DFT results

We ran ωB97M-V/C-PCM//B3LYP-D4 on the ethylenediamine-assisted Si–O hydrolysis step in the aqueous etching of SiO2 (modeled by the Si(OSiH3)2F-OSiH3 cluster) (3 additional explicit water molecules, 1 M etchant, associative mechanism) (remark: this method missed its lab check) and found that its largest free energy barrier at 25 °C measured from the reactants or any preceding minimum is 45.1 kJ mol⁻¹ and its decadic logarithm of the Eyring–Polanyi rate per bond in s⁻¹ at 25 °C with etchant at 1 mol dm⁻³ is 4.9. When the aqueous cleavage of the Ti-N bond of Ti(NH2)3-NHTi(NH2)3 (a cluster model of a nitrogen-rich nitride of Ti) by F⁻ (3 additional explicit water molecules, 1 M etchant, pathway in which the metal first binds the incoming group) is calculated with ωB97M-V/SMD//B3LYP-D4 (remark: this method missed its lab check; rough, as its top isn't a saddle; the metal has fewer neighbors than in many solids, so may react far more easily than its film; the metal may hold too few waters; ωB97M-V's barriers on metals are below measured ones; forms with a further bridge, which can be much lower, were left out), the largest free energy barrier at 25 °C measured from the reactants or any preceding minimum is 37.9 kJ mol⁻¹ and the decadic logarithm of the Eyring–Polanyi rate per bond in s⁻¹ at 25 °C with etchant at 1 mol dm⁻³ is 6.2. When aqueous-phase rupture of the W–O linkage in WO2(OH)-OWO2OH, a cluster mimicking WO3, by HF2⁻ in the presence of NH4⁺ (3 extra explicit H2O, [preassociated etchant] = 1 M, via initial coordination of the entering group to the metal) is calculated with LC-ωPBE-D3(BJ)/SMD//B3LYP-D4 (remark: this method missed its lab check; the metal has fewer neighbors than in many solids, so may react far more easily than its film; the metal may hold too few waters; ωB97M-V's barriers on metals are below measured ones; forms with a further bridge, which can be much lower, were left out), the largest free energy barrier at 25 °C measured from the reactants or any preceding minimum is 48.6 kJ mol⁻¹ and the log10 of the per-bond transition state theory rate in s⁻¹ at 25 °C with 1 M preformed etchant complex is 4.3. We ran LC-ωPBE-D3(BJ)/SMD//B3LYP-D4 on the splitting of the Ge–Ge bond of the SiGe model cluster GeH(GeH3)(SiH3)-GeH3 on reaction with the F⁻ anion under aqueous conditions (adduct-free direct pathway, 1 M etchant, 3 added explicit waters) (remark: this method missed its lab check; ωB97M-V's barriers for Ge and SiGe are far above those from measured etch rates) and found that its largest free energy barrier at 25 °C measured from the reactants or any preceding minimum is 178.3 kJ mol⁻¹ and its decadic logarithm of the Eyring–Polanyi rate per bond in s⁻¹ at 25 °C with etchant at 1 mol dm⁻³ is -18.4. We ran r2SCAN-D4/SMD//B3LYP-D4 on the aqueous cleavage of the Si-N bond of Si(OH)3-N(SiH3)2 (a cluster model of silicon nitride) by NH2OH (by its O) (3 additional explicit water molecules, 1 M etchant, associative mechanism) (remark: this method missed its lab check; ωB97M-V's Si-N barriers are far below those from measured etch rates) and found that its largest free energy barrier at 25 °C measured from the reactants or any preceding minimum is 69.1 kJ mol⁻¹ and its decadic logarithm of the Eyring–Polanyi rate per bond in s⁻¹ at 25 °C with etchant at 1 mol dm⁻³ is 0.7. We ran r2SCAN-D4/SMD//B3LYP-D4 on the aqueous cleavage of the Si-O bond of Si(OH)2-O in the ring Si(OH)2O(Si(OH)2O)3 (a cluster model of SiO2) by F⁻ (3 further explicit waters, etchant at 1 mol/L, associative path) (remark: this method missed its lab check) and found that its largest free energy barrier at 25 °C measured from the reactants or any preceding minimum is 53.3 kJ mol⁻¹ and its decadic logarithm of the Eyring–Polanyi rate per bond in s⁻¹ at 25 °C with etchant at 1 mol dm⁻³ is 3.5. When the aqueous cleavage of the Ga-O bond of Ga(OH)2(H2O)-OSn(OH)3 (a cluster model of an oxide of In, Ga, Zn or Sn, such as IGZO or ITO) by acid hydrolysis with H3O⁺ (microsolvated by 3 additional H2O, c(etchant) = 1 mol/L, bond hydrolysis) is calculated with r2SCAN-D4/SMD//B3LYP-D4 (remark: this method missed its lab check; the metal has fewer neighbors than in many solids, so may react far more easily than its film; the metal may hold too few waters; ωB97M-V's barriers on metals are below measured ones; forms with a further bridge, which can be much lower, were left out), the largest free energy barrier at 25 °C measured from the reactants or any preceding minimum is 47.4 kJ mol⁻¹ and the decadic logarithm of the Eyring–Polanyi rate per bond in s⁻¹ at 25 °C with etchant at 1 mol dm⁻³ is 4.5. When Si–C scission (cluster: Si(OH)F2-CH3, model for: low-k OSG, etchant: aq. HF2⁻) (3 additional explicit water molecules, 1 M etchant, associative mechanism) is calculated with ωB97M-V/C-PCM//B3LYP-D4 (remark: this method missed its lab check; B3LYP-D4 and ωB97M-V disagree, so the saddle may be misplaced), the largest free energy barrier at 25 °C measured from the reactants or any preceding minimum is 125.7 kJ mol⁻¹ and the decadic logarithm of the Eyring–Polanyi rate per bond in s⁻¹ at 25 °C with etchant at 1 mol dm⁻³ is -9.2. When the oxidation reaction between H2SO5(aq) and the silicon-carbon bond of Si(OSiH3)3-CH3 (cluster representation of a low-permittivity organosilicate) (3 further explicit waters, etchant at 1 mol/L, its parts already together, an alternative to the lowest path found, one-step oxidation) is calculated with LC-ωPBE-D3(BJ)/SMD//B3LYP-D4 (remark: this method missed its lab check), the largest free energy barrier at 25 °C measured from the reactants or any preceding minimum is 205.9 kJ mol⁻¹. We ran r2SCAN-D4/SMD//B3LYP-D4 on the aqueous cleavage of the Zr-O bond of Zr(OH)3-OZr(OH)3 (a cluster model of ZrO2) by HF (3 further explicit waters, etchant at 1 mol/L, a path on which the metal first binds the new group) (remark: this method missed its lab check; the metal has fewer neighbors than in many solids, so may react far more easily than its film; the metal may hold too few waters; ωB97M-V's barriers on metals are below measured ones; forms with a further bridge, which can be much lower, were left out) and found that its largest free energy barrier at 25 °C measured from the reactants or any preceding minimum is 47.5 kJ mol⁻¹ and its decadic logarithm of the Eyring–Polanyi rate per bond in s⁻¹ at 25 °C with etchant at 1 mol dm⁻³ is 4.5. We ran DLPNO-CCSD(T)/CBS//B3LYP-D4 plus ωB97M-V/SMD solvation on the hydrolysis of the Si-Si bond in Si(OH)3-SiH2OH (a cluster model of silicon) in aqueous solution (in pure water, 3 extra waters treated explicitly, associative pathway other than the most favorable one found) (remark: this method missed its lab check) and found that its largest free energy barrier at 25 °C measured from the reactants or any preceding minimum is 124.2 kJ mol⁻¹. We ran ωB97M-V/C-PCM//B3LYP-D4 on the aqueous cleavage of the Sn-O bond of Sn(OH)3-OSn(OH)3 (a cluster model of SnO2) by oxalic acid (3 additional explicit water molecules, 1 M etchant, pathway in which the metal first binds the incoming group) (remark: this method missed its lab check; rough, as its top isn't a saddle; the metal has fewer neighbors than in many solids, so may react far more easily than its film; the metal may hold too few waters; ωB97M-V's barriers on metals are below measured ones; forms with a further bridge, which can be much lower, were left out) and found that its largest free energy barrier at 25 °C measured from the reactants or any preceding minimum is 51.6 kJ mol⁻¹ and its decadic logarithm of the Eyring–Polanyi rate per bond in s⁻¹ at 25 °C with etchant at 1 mol dm⁻³ is 3.8. When Si–Ge bond cleavage in Si(SiH3)2(OH)-GeH3 (a cluster model of SiGe) by HF in aqueous solution (3 additional explicit water molecules, 1 M etchant, associative mechanism) is calculated with ωB97M-V/SMD//B3LYP-D4 (remark: this method missed its lab check; ωB97M-V's barriers for Ge and SiGe are far above those from measured etch rates), the largest free energy barrier at 25 °C measured from the reactants or any preceding minimum is 73.2 kJ mol⁻¹, the decadic logarithm of the Eyring–Polanyi rate per bond in s⁻¹ at 25 °C with etchant at 1 mol dm⁻³ is 0.0 and the log k2 (Eyring, per bond, k2 in M⁻¹ s⁻¹, 25 °C, infinite dilution) is 0.0. When the wet-etch reaction in which HCl in water breaks the Si-Si bond of silicon modeled as a SiH2(SiH3)-SiH3 cluster (explicit solvation by 3 extra waters, 1 molar etchant in preassociated form, direct channel, not via an adduct) is calculated with PBE0-D3(BJ)/SMD//B3LYP-D4 (remark: this method missed its lab check), the largest free energy barrier at 25 °C measured from the reactants or any preceding minimum is 130.8 kJ mol⁻¹ and the log10 of the per-bond transition state theory rate in s⁻¹ at 25 °C with 1 M preformed etchant complex is -10.1. When In–Sb bond cleavage in InCl2(H2O)-SbH2 (a cluster model of InSb) by HCl in aqueous solution (3 extra explicit H2O, [preassociated etchant] = 1 M, via initial coordination of the entering group to the metal) is calculated with PBE0-D3(BJ)/SMD//B3LYP-D4 (remark: this method missed its lab check; the metal has fewer neighbors than in many solids, so may react far more easily than its film; the metal may hold too few waters; ωB97M-V's barriers on metals are below measured ones), the largest free energy barrier at 25 °C measured from the reactants or any preceding minimum is 78.3 kJ mol⁻¹ and the log10 of the per-bond transition state theory rate in s⁻¹ at 25 °C with 1 M preformed etchant complex is -0.9. We ran ωB97M-V/SMD//B3LYP-D4 on the aqueous cleavage of the Si-H bond of SiH(SiH3)2-H (a cluster model of silicon) by HF2⁻ with NH4⁺ (3 further explicit waters, etchant at 1 mol/L, its parts already together, associative path) (remark: this method missed its lab check) and found that its largest free energy barrier at 25 °C measured from the reactants or any preceding minimum is 83.3 kJ mol⁻¹ and its log10 of the per-bond transition state theory rate in s⁻¹ at 25 °C with 1 M preformed etchant complex is -1.8. We ran LC-ωPBE-D3(BJ)/SMD//B3LYP-D4 on water attack facilitated by H3PO4(aq) on the SiN_x model cluster Si(NH2)F2-N(SiH3)2 with rupture of the Si–N bond (3 additional explicit water molecules, 1 M etchant, associative mechanism) (remark: this method missed its lab check; probably overstates the barrier, as another protonated group would leave first; ωB97M-V's Si-N barriers are far below those from measured etch rates) and found that its Gibbs free energy barrier at 25 °C (largest rise from the reactants or any preceding minimum, including off-path minima) is 71.3 kJ mol⁻¹ and its decadic logarithm of the Eyring–Polanyi rate per bond in s⁻¹ at 25 °C with etchant at 1 mol dm⁻³ is 0.3. When Si-O bond breaking by H3PO4(aq) in a cluster model of HSQ (SiH(OH)2-OSiH3) (explicit solvation by 3 further H2O, 1 mol/L etchant, second pathway other than the lowest identified, proceeding associatively) is calculated with r2SCAN-D4/SMD//B3LYP-D4 (remark: this method missed its lab check), the largest free energy barrier at 25 °C measured from the reactants or any preceding minimum is 59.7 kJ mol⁻¹. When the aqueous cleavage of the Ga-As bond of Ga(OH)2(H2O)-AsH2 (a cluster model of GaAs) by acid hydrolysis with H3O⁺ (4 further explicit waters, etchant at 1 mol/L, hydrolysis) is calculated with PBE0-D3(BJ)/SMD//B3LYP-D4 (remark: this method missed its lab check; the metal has fewer neighbors than in many solids, so may react far more easily than its film; the metal may hold too few waters; ωB97M-V's barriers on metals are below measured ones), the largest free energy barrier at 25 °C measured from the reactants or any preceding minimum is 65.8 kJ mol⁻¹ and the decadic logarithm of the Eyring–Polanyi rate per bond in s⁻¹ at 25 °C with etchant at 1 mol dm⁻³ is 1.3. We ran PBE0-D3(BJ)/SMD//B3LYP-D4 on the aqueous cleavage of the Si-O bond of Si(CH3)-O at a corner of the cage Si4O6, whose other corners bear H (a cluster model of a low-k organosilicate) by F⁻ (3 further explicit waters, etchant at 1 mol/L, associative path) (remark: this method missed its lab check) and found that its largest free energy barrier at 25 °C measured from the reactants or any preceding minimum is 49.1 kJ mol⁻¹ and its decadic logarithm of the Eyring–Polanyi rate per bond in s⁻¹ at 25 °C with etchant at 1 mol dm⁻³ is 4.2. We ran ωB97M-V/SMD//B3LYP-D4 on the aqueous cleavage of the Si-O bond of Si(C2H5)(OH)2-OSiH3 (a cluster model of a low-k film or a silane's monolayer) by water (3 further explicit waters, in pure water, associative path) (remark: this method missed its lab check) and found that its largest free energy barrier at 25 °C measured from the reactants or any preceding minimum is 110.9 kJ mol⁻¹ and its log10 of the per-bond transition state theory rate in s⁻¹ at 25 °C in pure H2O is -6.6. We ran r2SCAN-D4/SMD//B3LYP-D4 on the aqueous cleavage of the Si-O bond of Si(OH)3-OH by water (helped by H3PO4) (3 additional explicit water molecules, 1 M etchant, associative mechanism) (remark: this method missed its lab check) and found that its largest free energy barrier at 25 °C measured from the reactants or any preceding minimum is 68.1 kJ mol⁻¹ and its decadic logarithm of the Eyring–Polanyi rate per bond in s⁻¹ at 25 °C with etchant at 1 mol dm⁻³ is 0.9. When the wet-etch step in which aqueous HF cleaves the Si-Si bond of the SiH2(OH)-Si(SiH3)2GeH3 cluster representing SiGe (3 additional explicit water molecules, 1 M etchant, associative mechanism) is calculated with ωB97M-V/SMD//B3LYP-D4 (remark: this method missed its lab check), the largest free energy barrier at 25 °C measured from the reactants or any preceding minimum is 53.6 kJ mol⁻¹, the decadic logarithm of the Eyring–Polanyi rate per bond in s⁻¹ at 25 °C with etchant at 1 mol dm⁻³ is 3.4 and the log k2 (Eyring, per bond, k2 in M⁻¹ s⁻¹, 25 °C, infinite dilution) is 3.4. We ran LC-ωPBE-D3(BJ)/SMD//B3LYP-D4 on the aqueous cleavage of the Si-O bond of Si(CH3)-O at a corner of the cage Si4O6, whose other corners bear H (a cluster model of a low-k organosilicate) by acid hydrolysis with H3O⁺ (3 further explicit waters, etchant at 1 mol/L, direct path with no adduct) (remark: this method missed its lab check; probably too high, as the hydronium must stay beside the bond) and found that its largest free energy barrier at 25 °C measured from the reactants or any preceding minimum is 76.6 kJ mol⁻¹ and its decadic logarithm of the Eyring–Polanyi rate per bond in s⁻¹ at 25 °C with etchant at 1 mol dm⁻³ is -0.6.